First-principles data

Formula & Space group & System & Theory & Result \\
\hline
ZnMoNb$_{2}$ & P4/mmm & copper-on-zinc substitution, doped with 10% copper & r2SCAN+SOC & density of states within about 0.4 eV of the Fermi energy 0.544 states/eV per atom \\
RhMnAsO & P4/nmm & neutral nitrogen interstitial, 32 atoms/cell & BEEF-vdW & density of states within about 0.4 eV of the Fermi energy 0.287 states/eV per atom; DOS spin polarization near E$_{F}$ 5.11 %; total spin moment per cell 2.156 Bohr magnetons; max. atomic spin moment m$_{s}$ 4.196 Bohr magnetons \\
CuTeSe & P2$_{1}$3 & phosphorus-on-selenium substitution, doped with 25% phosphorus & PBEsol & density of states within about 0.4 eV of the Fermi energy 0.617 states/eV per atom \\
face-centered cubic Co & - & hafnium on a lattice site, doped with 3.7% hafnium & r²SCAN & density of states within about 0.4 eV of the Fermi energy 0.754 states/eV per atom; DOS spin polarization near E$_{F}$ -64.94 %; total spin moment per cell 45.87 Bohr magnetons; max. atomic spin moment m$_{s}$ 1.974 Bohr magnetons \\
BiCuBaAs & P4/nmm & neutral arsenic-on-copper antisite, 32 atoms/cell & PBEsol & density of states within about 0.4 eV of the Fermi energy 0.502 states/eV per atom \\
Ta3Nb3Mo2 & R-3m & - & r2SCAN+SOC & density of states within about 0.4 eV of the Fermi energy 1.091 states/eV per atom; enthalpy of mixing ΔH$_{mix}$ from the Im$\bar{3}$m end members Ta$_{3}$Mo$_{5}$ and Ta$_{3}$Nb$_{5}$ 21.83 meV atom⁻¹ \\
CuIr$_{5}$MoW$_{5}$ & Pm & neutral iridium-on-tungsten antisite (site 3 of 5), 24 atoms/cell & HSE06 & density of states within about 0.4 eV of the Fermi energy 0.463 states/eV per atom \\
Al$_{2}$AgZr$_{2}$ & P4/mbm & - & r²SCAN & density of states within about 0.4 eV of the Fermi energy 0.460 states/eV per atom \\
Sn$_{3}$Si$_{5}$C$_{3}$Ge$_{5}$ & Pm & neutral silicon vacancy (site 2 of 5), 32 atoms/cell & r²SCAN & density of states within about 0.4 eV of the Fermi energy 0.152 states/eV per atom \\
Cu$_{4}$PdMn & F$\bar{4}$3m & rhenium-on-manganese substitution, substituted fraction x = 1/4 & LDA & density of states within about 0.4 eV of the Fermi energy 0.516 states/eV per atom; DOS spin polarization near E$_{F}$ -16.31 %; total spin moment per cell 12.7 Bohr magnetons; max. atomic spin moment m$_{s}$ 3.714 Bohr magnetons \\
Ni$_{5}$PdCo & I4mm & - & r²SCAN & density of states within about 0.4 eV of the Fermi energy 1.127 states/eV per atom; DOS spin polarization near E$_{F}$ -72.79 %; max. atomic spin moment m$_{s}$ 1.981 Bohr magnetons \\
InScTe$_{2}$ & R3m & antimony-on-tellurium substitution (site 1 of 2), substituted fraction x = 1/14 & SG4 & density of states within about 0.4 eV of the Fermi energy 0.158 states/eV per atom \\
hcp In & P6$_{3}$/mmc & - & LDA & density of states within about 0.4 eV of the Fermi energy 0.456 states/eV per atom \\
Cu2Al3 & P-3m1 & Ni substituting for Cu, 1 in 12 & r2SCAN+rVV10 & density of states within about 0.4 eV of the Fermi energy 0.231 states/eV per atom \\
RuOs$_{4}$CrV$_{6}$ & Imm2 & - & r²SCAN & density of states within about 0.4 eV of the Fermi energy 1.020 states/eV per atom; Voigt–Reuss–Hill shear modulus 135.4 GPa; Hill Young's modulus E$_{H}$ 352.3 GPa; enthalpy of mixing ΔH$_{mix}$ from the Immm end members V$_{6}$CrRu$_{5}$ and V$_{6}$CrOs$_{5}$ -6.236 meV atom⁻¹; Hill-averaged Poisson ratio 0.301; isotropic aggregate V$_{P}$ 6.112 km s⁻¹ \\
Nb$_{4}$O$_{5}$ & P4$_{2}$/nmc & - & M11-L & density of states within about 0.4 eV of the Fermi energy 0.350 states/eV per atom \\